Calculated properties

HISS+SOC predicts that Rb2TlI3 (space group Immm) (ε_biax = +1.5% in the (001) plane, all other strains zero) has a calculated bandgap of 3.80 eV. HISS predicts that ScAl4Sb3P2 (space group P1) has a calculated bandgap of 1.93 eV. HSE06 predicts that Pb7Ge4Si (space group P3m1) has a calculated bandgap of 0.00 eV. OFR2 predicts that Sr2ZrAlO6 (space group Fm-3m) (cell parameters taken from Sr2TiAlO6) has a calculated bandgap of 0.00 eV. HSE06 predicts that ordered Ba0.8Ca0.2Se (space group I4/mmm) has a calculated bandgap of 2.74 eV. HSEsol gives InSn (space group I41/amd) a calculated bandgap of 0.00 eV. In experiments on InSn (phase not stated), the band gap is 0 eV (a metal, no gap). HISS predicts that HgAl4As4S (space group R3m) has a calculated bandgap of 2.47 eV. vdW-DF-cx gives TiMoSSe3 (space group P3m1) (biaxial ε∥ = +1.6%, (0001) plane) a calculated bandgap of 0.00 eV. r2SCAN predicts that Al2B4As3Sb3 (space group P3m1) (cell parameters taken from Ga2B4As3Sb3) has a calculated bandgap of 0.55 eV. HSE06 predicts that ordered Mg0.25Cd0.5Hg0.25Te (space group I-42m) has a calculated bandgap of 1.53 eV. HSE03 gives WTi4 (space group C2/m) a calculated bandgap of 0.00 eV. DD-r2SCANH predicts that ordered LiIn0.5Ga0.5Se2 (space group I-4) (uniaxial strain ε = +1% along [001]) has a calculated bandgap of 3.43 eV. HSE06 predicts that Gd3YO4F4 (space group Cm) has a calculated bandgap of 6.31 eV. MS1 gives TaCuAl2 (space group P4/mmm) a calculated bandgap of 0.00 eV. HSE06 gives epsilon-titanium monoxide (biaxial ε∥ = -2.4%, (10-10) plane) a calculated bandgap of 0.00 eV. HSE06 predicts that Ga2GeSe (space group I-42d) has a calculated bandgap of 1.10 eV.